crystal; case; method; remark; result
gas-phase reaction SnMe3(OPh) → SnMe3 + OPh; -; r2SCAN-D4//PBE0-D3(BJ); not checked against measurements; BDE at 298 K 269.3 kJ mol⁻¹
gas-phase reaction Hf(CH2tBu)(NMe2)3 → Hf(NMe2)3 + CH2tBu; -; PBE0-D3(BJ); not checked against measurements; "BDE at 298 K 306.6 kJ mol⁻¹; entropy change of the reaction at 298 K and 1 bar 203 J/(mol K)"
gas-phase reaction SiH2(thf) → SiH2 + THF; thf: tetrahydrofuran; ωB97M(2)//PBE0-D3(BJ); not checked against measurements; BDE at 298 K 95.6 kJ mol⁻¹
gas-phase reaction Se(NHtBu)2 → Se(NHtBu) + NHtBu; -; ωB97M(2)//PBE0-D3(BJ); not checked against measurements; BDE at 298 K 214.1 kJ mol⁻¹
gas-phase reaction Pb(OH) → Pb + OH; -; PBE0-D3(BJ); "not checked against measurements; spin-orbit coupling is treated only roughly"; "BDE at 298 K 261.0 kJ mol⁻¹; entropy change of the reaction at 298 K and 1 bar 91 J/(mol K)"
gas-phase reaction SnBr2 → SnBr + Br; -; ωB97M(2)//PBE0-D3(BJ); spin-orbit coupling is treated only roughly; BDE at 298 K 322.3 kJ mol⁻¹
gas-phase reaction TaF4I → TaF4 + I; -; PBE0-D3(BJ); -; "BDE at 298 K 260.5 kJ mol⁻¹; entropy change of the reaction at 298 K and 1 bar 132 J/(mol K)"
gas-phase reaction SeH(NEt2) → SeH + NEt2; -; CCSD(T)//PBE0-D3(BJ); not checked against measurements; BDE at 298 K 202.7 kJ mol⁻¹
gas-phase reaction PH2(NMe2) → PH2 + NMe2; -; r2SCAN-D4//PBE0-D3(BJ); not checked against measurements; BDE at 298 K 246.1 kJ mol⁻¹
gas-phase reaction AlMeCl2(py) → AlMeCl2 + pyridine; py: pyridine; ωB97M-V//PBE0-D3(BJ); this method missed its lab check; "BDE at 298 K 145.5 kJ mol⁻¹; G(products) − G(reactants) at 298 K and 1 bar 96 kJ mol⁻¹; G(products) − G(reactants) at 500 K and 1 bar 61 kJ mol⁻¹; G(products) − G(reactants) at 700 K and 1 bar 27 kJ mol⁻¹"
gas-phase reaction AlH2(NHtBu) → AlH2 + NHtBu; -; PBE0-D3(BJ); not checked against measurements; "BDE at 298 K 407.6 kJ mol⁻¹; entropy change of the reaction at 298 K and 1 bar 176 J/(mol K)"
gas-phase reaction WCl5(NEt2) → WCl5 + NEt2; -; r2SCAN-D4//PBE0-D3(BJ); "not checked against measurements; spin-orbit coupling is treated only roughly"; BDE at 298 K 205.4 kJ mol⁻¹